Computed values

Ni5GaB (P4/mmm) by DFT (r2SCAN) => E_f -0.23 eV atom⁻¹
YCo2Al9 (P6/mmm) by DFT (r2SCAN) => ρ × λ (worst axis) 29.0 ×10⁻¹⁶ Ω m²